Simulation summary

With HSE06, we obtain for an O vacancy with added 2 H near the interface of Hf0.5Zr0.5O2/SiO2 on Si(001) (0.1 Å into the amorphous SiO2 from interface 2, the first interface of SiO2 with Hf0.5Zr0.5O2) (remark: one site in one model; not checked against measurements) an E_bind(2 H) referenced to free atoms, positive for binding, q = +2 for both initial and final states of 4.74 eV, an E_bind(2 H) referenced to free atoms, positive for binding, q = 0 for both initial and final states of 6.00 eV, a binding energy of 2 H atoms with respect to free atoms, positive for bound, Fermi level at the Si valence-band edge of 4.74 eV, a binding energy relative to 2 free H atoms (positive if bound), Fermi level at mid-gap of Si of 5.12 eV and an energy gained on binding 2 isolated hydrogen atoms, Fermi level at the CBM of Si of 6.00 eV. With r²SCAN, we obtain for a Zn atom (bonded to 4 O; 3.33 Å from the defect) at an O vacancy (charge 0; the missing O was bonded to 1 In and 2 Zn; nearest metals Zn at 1.2 Å, In at 1.8 Å, Zn at 2.5 Å, Zn at 3.3 Å and Zn at 3.3 Å) in amorphous 2:1:3 indium-gallium-zinc oxide (remark: such values missed their lab check; a learned potential made the glass) a nuclear quadrupole coupling constant C_Q of ⁶⁷Zn of -27.8 MHz and a quadrupolar asymmetry parameter ηQ of 0.42. Calculations on a lead substitutional on zinc (PbZn) in Zn4SeS3 (P-43m) (ordered phase of the alloy) with DD-RSH-CAM yield a closest lead–sulfur distance, charge state +2 of 2.49 Å, a Δr(Pb) from the lattice site, q = +2 of 0.07 Å, a closest lead–sulfur distance, charge state +1 of 2.62 Å, a Δr(Pb) from the lattice site, q = +1 of 0.03 Å, a closest lead–sulfur distance, charge state 0 of 2.72 Å and a Δr(Pb) from the lattice site, q = 0 of 0.34 Å. With rev-vdW-DF2, we obtain for an ordered monolayer of the amine C4H11N (R-NH2 → RNH2*, R = butyl) on bare RuAl(110) (3.99 molecules per nm², 1 per cell) (remark: this kind of calculation missed its lab check; r2SCAN+rVV10's magnetism here may be an artefact; such changes were mostly too negative) a work-function modification Δϕ due to the coating of -2.59 eV.